First-principles data

Formula & Space group & Case & Functional & Remark & Result \\
\hline
Cu2Cd0.25Zn0.75GeS4 & Pmn21, orthorhombic & randomly substituted solid solution & DFT-HSE06 & - & computed Eg (with SOC) 1.75 eV; computed bowing parameter b of the energy gap 0.00 eV \\
Cs2NaErCl6 & Fm-3m & Er on Na's site & r²SCAN+rVV10 with HSE06 band edges & - & N_unpaired (excluding 4f, q = +2) 0.00; N_unpaired (excluding 4f, q = +1) 1; N_unpaired (excluding 4f, q = 0) 2; N_unpaired (excluding 4f, q = -1) 3 \\
RbGdS2 & R-3m, rhombohedral & (10-14) surface plane, S termination above RbGd & r²SCAN+rVV10 & - & Gd magnetic moment (topmost sites, within atomic spheres) 6.96 μB \\
zinc-blende ZnS & F-43m, cubic & Vac_Zn center & DFT-HSE06 & shallow levels aren't counted & minimum stable charge -2 e \\